{"compound": "3C-SiC voltage-blocking layer 10 µm thick with a dopant concentration of 7·10¹⁵ cm⁻³", "method": "PBE electron-phonon scattering with PBE bands corrected to HSE06, in an energy-diffusion equation", "electrons' drift velocity at breakdown [10⁷ cm/s]": 1.41}
{"compound": "1-µm-thick GeSi layer doped at 1 × 10¹⁵ cm⁻³", "method": "PBE phonon scattering with HSE06-matched bands in an energy-diffusion equation", "electrons' drift velocity at breakdown [10⁷ cm/s]": 0.795}
{"compound": "10 µm of 4H-C, doped to 2e15 cm⁻³", "method": "PBE electron-phonon scattering with PBE bands corrected to HSE06, in an energy-diffusion equation", "electrons' drift velocity at breakdown [10⁷ cm/s]": 1.34}
{"compound": "1.5-µm-thick Al3InP4 layer doped at 2 × 10¹⁵ cm⁻³", "method": "PBE phonon scattering with HSE06-matched bands in an energy-diffusion equation", "electrons' drift velocity at breakdown [10⁷ cm/s]": 0.663}
{"compound": "1.5-µm-thick AlSb layer doped at 1 × 10¹⁵ cm⁻³", "method": "PBE phonon scattering with HSE06-matched bands in an energy-diffusion equation", "electrons' drift velocity at breakdown [10⁷ cm/s]": 0.551}